Calculated properties

When a v_Hf center in baddeleyite-type HfO₂ (charge -3, spin 1/2, about C1 symmetry, nucleus: Hf with 7 O at 1.95 to 2.28 Å, 4.65 Å from the atom with the most spin) is calculated with r2SCAN on HSE06 geometries (remark: this charge is never the stable one), the net unpaired spin inside the atomic Voronoi polyhedron is 0.001 electrons.
We ran PBEsol on HSE06 geometries on a v_P center in GaP (charge -2, spin 1/2, about C2 symmetry, nucleus: Ga with 4 P at 2.37 to 2.39 Å, 4.26 Å from the atom with the most spin, mean of 2 alike) (remark: this charge is never the stable one) and found that its net unpaired spin inside the atomic Voronoi polyhedron is 0.029 electrons.